{"compound": "reaction Rh(cyclo[CH2CHCHCHCHCH])(EtCp)* → Rh(EtCp)* + cyclo[CH2CHCHCHCHCH]* on Rh(100)", "method": "harmonic transition-state theory on optB88-vdW//rev-vdW-DF2", "remark": "the same calculation in rev-vdW-DF2 missed its lab check on barriers; an adsorbate's ring lies on the surface, and has nearly left its metal; the barrier may be far too high, as the path may not begin at the reactant's lowest pose", "log10 of the forward rate constant in s⁻¹ (200 °C)": 4.4, "log10 of the forward rate constant in s⁻¹ (300 °C)": 5.9, "log10 of the forward rate constant in s⁻¹ (400 °C)": 6.9}
{"compound": "reaction Ir(hfac)(CO)2* → Ir(CF3C(O)CC(CF3)O)(CO)2* + H* on Ir(111) precovered with 5.6 CO per nm²", "system": "1.61 nm² cell, hfac: hexafluoroacetylacetonate", "method": "harmonic transition-state theory on RPBE//rev-vdW-DF2", "remark": "may be too fast, as any rise to the separated fragments isn't counted; the reactant is unbound in this method, so this means little", "log10 of the forward rate constant in s⁻¹ (200 °C)": 6.9, "log10 of the forward rate constant in s⁻¹ (300 °C)": 8.0, "log10 of the forward rate constant in s⁻¹ (400 °C)": 8.8}
{"compound": "reaction Al(C2H5)(Cp)* → Al(C2H5)* + (Cp)* on Al-terminated Ni2Al3(10-11)", "method": "harmonic transition-state theory on optB88-vdW//rev-vdW-DF2", "remark": "the same calculation in rev-vdW-DF2 missed its lab check on barriers; an adsorbate's ring lies on the surface, and has nearly left its metal; the saddle has no imaginary mode on a rigid slab", "log10 of the forward rate constant in s⁻¹ (200 °C)": 12.5, "log10 of the forward rate constant in s⁻¹ (300 °C)": 12.5, "log10 of the forward rate constant in s⁻¹ (400 °C)": 12.5}
{"compound": "reaction Ru(PhEt)(chd)* → Ru(cyclo[C(CH2CH2)CHCHCHCHCH])(chd)* + H* on Ru(10-15) precovered with 5.9 CO per nm²", "system": "1.69 nm² cell, PhEt: ethylbenzene, chd: 1,3-cyclohexadiene", "method": "harmonic transition-state theory on optB88-vdW//rev-vdW-DF2", "remark": "the same calculation in rev-vdW-DF2 missed its lab check on clean surfaces' barriers; a bond is so stretched that an adsorbate may be little more than its pieces; an adsorbate's ring lies on the surface, and has nearly left its metal; may be too fast, as any rise to the separated fragments isn't counted", "log10 of the forward rate constant in s⁻¹ (200 °C)": 4.0, "log10 of the forward rate constant in s⁻¹ (300 °C)": 5.5, "log10 of the forward rate constant in s⁻¹ (400 °C)": 6.5}
{"compound": "conversion of Al(CH3CH(CH2)CH3)Cl(ad) to AlCl(ad) + CH3CH(CH2)CH3(ad) on the mixed Al/Ru termination of RuAl(110)", "method": "harmonic transition-state theory on rev-vdW-DF2", "remark": "this method missed its lab check on barriers", "log10 of the forward rate constant in s⁻¹ (200 °C)": 9.6, "log10 of the forward rate constant in s⁻¹ (300 °C)": 10.1, "log10 of the forward rate constant in s⁻¹ (400 °C)": 10.4, "log10 of the backward rate constant in s⁻¹ (300 °C, per site at unit coverages)": 8.5}
{"compound": "reaction Cu(hfac)(cod)* → Cu(CF3C(O)CC(CF3)O)(cod)* + H* on Al-terminated θ-CuAl2(001) precovered with 21.9 Cu per nm²", "system": "1.83 nm² cell, cod: 1,5-cyclooctadiene, hfac: hexafluoroacetylacetonate", "method": "harmonic transition-state theory on optB88-vdW//rev-vdW-DF2", "remark": "the same calculation in rev-vdW-DF2 missed its lab check on clean surfaces' barriers; the surface itself rearranges; the layer rearranges into a lower form than its reference; an adsorbed state may be short-lived; it may split as it lands; the barrier may be far too high, as the path may not begin at the reactant's lowest pose; counts from the reactant's rearranged layer; the top may be too high, as its layer is in a higher form than the reactant's; the layer is metastable; may be too fast, as any rise to the separated fragments isn't counted", "log10 of the forward rate constant in s⁻¹ (200 °C)": -3.3, "log10 of the forward rate constant in s⁻¹ (300 °C)": -0.7, "log10 of the forward rate constant in s⁻¹ (400 °C)": 1.2}
{"compound": "elementary step MoO2F2* → MoOF2* + O* on Al-covered Mo(110) with 14.3 preadsorbed Al atoms per nm²", "system": "cell cross-section 1.12 nm^2", "method": "harmonic transition-state theory on r2SCAN+rVV10//rev-vdW-DF2", "remark": "the same calculation in rev-vdW-DF2 missed its lab check on clean surfaces' barriers; an adsorbed state may be short-lived; it may split as it lands; may be too fast, as any rise to the separated fragments isn't counted", "log10 of the forward rate constant in s⁻¹ (200 °C)": 5.4, "log10 of the forward rate constant in s⁻¹ (300 °C)": 6.7, "log10 of the forward rate constant in s⁻¹ (400 °C)": 7.6}
{"compound": "reaction Ti(N(CH3)2)2Cl2* → Ti(N(CH3)2)Cl2* + N(CH3)2* on Si-terminated C54-TiSi2(111) precovered with 13.9 H per nm²", "system": "cell cross-section 1.36 nm^2", "method": "harmonic transition-state theory on optB88-vdW//rev-vdW-DF2", "remark": "the same calculation in rev-vdW-DF2 missed its lab check on clean surfaces' barriers; the surface itself rearranges; the layer rearranges into a higher form than its reference, and a lower one may exist; may include a further rebuilding of the surface; getting through the layer probably has a higher barrier; may be too fast, as any rise to the separated fragments isn't counted", "log10 of the forward rate constant in s⁻¹ (200 °C)": 2.9, "log10 of the forward rate constant in s⁻¹ (300 °C)": 3.9, "log10 of the forward rate constant in s⁻¹ (400 °C)": 4.6, "log10 of the reaction probability per collision from the gas (300 °C, if the layer doesn't block it)": -6.9}